Crystal; Functional; Remark; Result
LaAlO3–LaAl0.75Y0.25O3 heterointerface, pseudomorphic on LaAlO3(001); a dielectric-dependent hybrid + spin-orbit coupling; this method failed a lab check: barrier for electrons; CBM of LaAl0.75Y0.25O3 relative to LaAlO3 0.352 eV
InSb–InAs0.25Sb0.75 heterointerface, pseudomorphic on InAs0.25Sb0.75(001); HSE06 + spin-orbit coupling; a layer has next to no gap; "CBM of InAs0.25Sb0.75 relative to InSb -0.317 eV; VBM of InSb relative to InAs0.25Sb0.75 0.160 eV; theoretical energy gap of InSb 0.106 eV; theoretical energy gap of InAs0.25Sb0.75 -0.0507 eV"
ZnS0.25Se0.75/MgS on GaAs(001); HSE06 + spin-orbit coupling; -; "CBM of MgS relative to ZnS0.25Se0.75 0.544 eV; VBM of ZnS0.25Se0.75 relative to MgS 1.57 eV; theoretical energy gap of ZnS0.25Se0.75 2.42 eV; theoretical energy gap of MgS 4.53 eV"
In0.8125Al0.1875Sb–In0.625Al0.375Sb heterointerface, pseudomorphic on In0.625Al0.375Sb(110); HSE06 + spin-orbit coupling; -; "CBM of In0.625Al0.375Sb relative to In0.8125Al0.1875Sb 0.155 eV; VBM of In0.8125Al0.1875Sb relative to In0.625Al0.375Sb 0.136 eV; theoretical energy gap of In0.8125Al0.1875Sb 0.463 eV; theoretical energy gap of In0.625Al0.375Sb 0.753 eV"
Mg0.1875Zn0.8125O–ZnO heterointerface, pseudomorphic on GaN(10−10); HSE06 + spin-orbit coupling; -; "CBM of ZnO relative to Mg0.1875Zn0.8125O -0.233 eV; theoretical energy gap of Mg0.1875Zn0.8125O 2.85 eV; theoretical energy gap of ZnO 2.47 eV"
InAs0.75P0.25/InAs on GaSb(001); HSE06 + spin-orbit coupling; -; "CBM of InAs relative to InAs0.75P0.25 -0.120 eV; VBM of InAs0.75P0.25 relative to InAs -0.0524 eV; theoretical energy gap of InAs0.75P0.25 0.435 eV; theoretical energy gap of InAs 0.263 eV"
β-Al1.5Ga0.5O3–β-AlGaO3 heterointerface, pseudomorphic on β-AlGaO3(001); a dielectric-dependent hybrid + spin-orbit coupling; -; "CBM of β-AlGaO3 relative to β-Al1.5Ga0.5O3 -0.380 eV; theoretical energy gap of β-Al1.5Ga0.5O3 6.91 eV; theoretical energy gap of β-AlGaO3 6.35 eV"
InAs–Al0.6875Ga0.3125As0.25Sb0.75 heterointerface, pseudomorphic on InAs(001); HSE06 + spin-orbit coupling; -; "CBM of Al0.6875Ga0.3125As0.25Sb0.75 relative to InAs 1.28 eV; VBM of InAs relative to Al0.6875Ga0.3125As0.25Sb0.75 -0.257 eV; theoretical energy gap of InAs 0.300 eV; theoretical energy gap of Al0.6875Ga0.3125As0.25Sb0.75 1.32 eV"
Zn0.375Cd0.625Se–Hg0.125Zn0.4375Cd0.3125Mg0.125Se heterointerface, pseudomorphic on CdS0.375Se0.625(001); HSE06 + spin-orbit coupling; -; "CBM of Hg0.125Zn0.4375Cd0.3125Mg0.125Se relative to Zn0.375Cd0.625Se -0.00511 eV; VBM of Zn0.375Cd0.625Se relative to Hg0.125Zn0.4375Cd0.3125Mg0.125Se -0.0427 eV; theoretical energy gap of Zn0.375Cd0.625Se 1.57 eV; theoretical energy gap of Hg0.125Zn0.4375Cd0.3125Mg0.125Se 1.52 eV"
ZnS0.5Te0.5–ZnS0.8125Te0.1875 heterointerface, pseudomorphic on GaAs(001); HSE06 + spin-orbit coupling; -; "CBM of ZnS0.8125Te0.1875 relative to ZnS0.5Te0.5 -0.275 eV; VBM of ZnS0.5Te0.5 relative to ZnS0.8125Te0.1875 0.434 eV; theoretical energy gap of ZnS0.5Te0.5 2.15 eV; theoretical energy gap of ZnS0.8125Te0.1875 2.31 eV"
In0.5625Al0.4375As–In0.3125Ga0.6875As heterointerface, pseudomorphic on In0.5625Al0.4375As(110); HSE06 + spin-orbit coupling; -; "CBM of In0.3125Ga0.6875As relative to In0.5625Al0.4375As -0.495 eV; VBM of In0.5625Al0.4375As relative to In0.3125Ga0.6875As -0.301 eV; theoretical energy gap of In0.5625Al0.4375As 1.28 eV; theoretical energy gap of In0.3125Ga0.6875As 0.488 eV"
GaSb–In0.4375Al0.5625As0.75Sb0.25 heterointerface, pseudomorphic on GaSb(001); HSE06 + spin-orbit coupling; -; "CBM of In0.4375Al0.5625As0.75Sb0.25 relative to GaSb -0.182 eV; VBM of GaSb relative to In0.4375Al0.5625As0.75Sb0.25 0.566 eV; theoretical energy gap of GaSb 0.589 eV; theoretical energy gap of In0.4375Al0.5625As0.75Sb0.25 0.973 eV"
AlP0.25Sb0.75–AlSb heterointerface, pseudomorphic on AlP0.25Sb0.75(110); HSE06 + spin-orbit coupling; -; "CBM of AlSb relative to AlP0.25Sb0.75 -0.0138 eV; VBM of AlP0.25Sb0.75 relative to AlSb -0.340 eV; theoretical energy gap of AlP0.25Sb0.75 1.37 eV; theoretical energy gap of AlSb 1.01 eV"
GaSb/Hg0.1875Cd0.625Mg0.1875S0.3125Se0.6875 on GaSb(110); HSE06 + spin-orbit coupling; this method failed a lab check: barrier for electrons; CBM of Hg0.1875Cd0.625Mg0.1875S0.3125Se0.6875 relative to GaSb -0.666 eV
Al0.5625Ga0.4375As0.375P0.625–In0.25Ga0.75As0.375P0.625 heterointerface, pseudomorphic on AlP(001); HSE06 + spin-orbit coupling; -; "CBM of In0.25Ga0.75As0.375P0.625 relative to Al0.5625Ga0.4375As0.375P0.625 0.251 eV; VBM of Al0.5625Ga0.4375As0.375P0.625 relative to In0.25Ga0.75As0.375P0.625 -0.455 eV; theoretical energy gap of Al0.5625Ga0.4375As0.375P0.625 1.95 eV; theoretical energy gap of In0.25Ga0.75As0.375P0.625 1.75 eV"
In0.8125Ga0.1875As0.5P0.5–InP heterointerface, pseudomorphic on InP(001); HSE06 + spin-orbit coupling; -; "CBM of InP relative to In0.8125Ga0.1875As0.5P0.5 0.184 eV; VBM of In0.8125Ga0.1875As0.5P0.5 relative to InP 0.262 eV; theoretical energy gap of In0.8125Ga0.1875As0.5P0.5 0.938 eV; theoretical energy gap of InP 1.38 eV"